First-principles data

crystal	case	method	remark	⁷¹Ga quadrupole coupling constant (C_Q) [MHz]
InGaZnO4 quenched into the amorphous state at 270 K ps⁻¹	Ga atom (bonded to 4 O at 1.82 to 1.94 Å), non-defective cell, melt-quench realization 7	LAK on r2SCAN geometries	such values missed their lab check; a learned potential made the glass	18.2